crystal & case & functional & remark & result \\
\hline
freestanding Hf0.5Zr0.5O2 membrane with (101) faces and 4 cation layers, derived from the polar oIII polymorph (Pca2_1) & P ∥ c, alt. Hf/Zr planes, 1×2 cell, 1 O²⁻ per 74 Å² relocated from (−) face to (+) face & r2SCAN+rVV10 & not checked against measurements; it may have no barrier to the lower form; only metastable & relative change in interlayer spacing from the bulk value for cation layers 1 and 2 (layer 1 at the positive face of the polarisation) -16.8 %; relative change in interlayer spacing from the bulk value for cation layers 2 and 3 (layer 1 at the positive face of the polarisation) 7.9 %; relative change in interlayer spacing from the bulk value for cation layers 3 and 4 (layer 1 at the positive face of the polarisation) -9.6 % \\
freestanding ZrO2 membrane with (111) faces and 5 cation layers, derived from the polar oIII polymorph (Pca2_1) & c as the polar axis, uptake of 5 H2O per surface in a 46 Å² cell & r2SCAN+rVV10 & not checked against measurements & relative change in interlayer spacing from the bulk value for cation layers 1 and 2 (layer 1 at the positive face of the polarisation) 1.0 %; relative change in interlayer spacing from the bulk value for cation layers 2 and 3 (layer 1 at the positive face of the polarisation) 0.8 %; relative change in interlayer spacing from the bulk value for cation layers 3 and 4 (layer 1 at the positive face of the polarisation) 0.7 %; relative change in interlayer spacing from the bulk value for cation layers 4 and 5 (layer 1 at the positive face of the polarisation) 0.3 % \\